Calculated properties

Ti3Se4Te2 (#164) was studied in r²SCAN (remark: doubtful: it includes the strain energy of another functional's geometry), where its formation energy from the elements equals -1.1 eV/atom.

Nb3WO8 (#10) was studied in GGA-PBEsol, where its formation energy from the elements equals -2.5 eV/atom.